Within GW (G₀W₀@r²SCAN), BaCaTi₂O₆ (Pmm2) ((100)-plane biaxial strain: -1.2%) is found to have a calculated smallest direct gap of 3.921 eV.

As$_4$SO$_7$ (No. 2) (at 1.5 GPa) was studied in sX-LDA, where its calculated smallest direct gap equals 3.637 eV.

Within HSE06+D3, C$_8$O$_4$Se$_2$ (No. 58) (at 2 GPa) is found to have a calculated smallest direct gap of 1.983 eV.

HfNaPO$_5$ (No. 15) was studied in HSE06, where its calculated smallest direct gap equals 6.460 eV.

Within PBE0, Ge$_4$SSe$_3$ (No. 6) (-1% uniaxial strain along [010]) is found to have a calculated smallest direct gap of 2.208 eV.

C40 chromium disilicide (No. 180) (+1.5% biaxial strain in the (0001) plane, other dimensions held) was studied in PBEsol, where its calculated smallest direct gap equals 0.461 eV. Experimentally, unstrained CrSi2 (P6222) has a smallest direct gap of 0.67 eV (optical absorption).

C$_2$H$_6$Zn (No. 14) was studied in HSE06+D3(BJ), where its calculated smallest direct gap equals 5.718 eV.

AlGa$_7$Se$_5$S$_3$ (No. 156) (+4.5% shear strain between [1-100] and [11-20]) was studied in HSE06+D3, where its calculated smallest direct gap equals 2.263 eV, its E$_{strained}$ − E$_{unstrained}$ equals 6.350 meV per atom and its τ equals 1.786 GPa.